Computed values

Formula & Symmetry & Method & Calculated bandgap energy [eV] \\
\hline
hexagonal SnZnSSe & P-6m2 & PBE & 0.94 \\